{"formula": "InSe2", "sg": "C2/m", "case": "(11-2) surface, ending in 2 Se over In, from the bulk band edges", "xc": "HSE06", "ionization energy [eV]": 5.98}
{"formula": "B1 YN", "case": "(110) surface, YN termination above YN, from the bulk band edges", "xc": "HSE06", "CBM depth below vacuum [eV]": 2.45}
{"formula": "Cu2CdGeTe2Se2", "sg": "Fmm2", "case": "V_Te center, under the most favorable growth conditions for the defect", "xc": "r2SCAN+rVV10 with HSE06 band edges", "remark": "further charges may be stable", "defect formation energy at the valence band maximum (q = 0) [eV]": 1.48}
{"formula": "Ba2PtGe", "sg": "R3m", "xc": "r2SCAN+rVV10", "exfoliation energy (E_exf) [meV/Å²]": 29.7, "E_exf [meV per atom]": 128, "Φ_monolayer [eV]": 2.57, "monolayer thickness excluding van der Waals radii [Å]": 3.99, "single-layer strain on separation from the parent crystal [%]": 1.4}
{"formula": "Li4P2O8·4H2O", "sg": "P21/c", "case": "(100) surface, ending in H over LiO, from the bulk band edges", "xc": "r2SCAN", "CBM depth below vacuum [eV]": 1.40}
{"formula": "Ti2Si2O7", "sg": "C2/m", "case": "(110) surface, 2 O termination above Ti, from the bulk band edges", "xc": "HSE06", "ionization energy [eV]": 5.69}
{"formula": "Ag2BeSnS4", "sg": "I-4", "case": "V_Sn center", "xc": "HSE06", "remark": "further charges may be stable", "(2+/+) level relative to the valence band maximum [eV]": 0.57, "(2+/+) level's depth below the conduction band minimum [eV]": 1.51, "(+/0) level relative to the valence band maximum [eV]": 1.11, "(+/0) level's depth below the conduction band minimum [eV]": 0.97, "(0/2−) level relative to the valence band maximum [eV]": 1.31, "(0/2−) level's depth below the conduction band minimum [eV]": 0.77}
{"formula": "Ni6ZnAl8", "sg": "R-3", "case": "(10-11) surface, Zn termination above Ni", "xc": "r2SCAN", "vacuum work function [eV]": 4.25}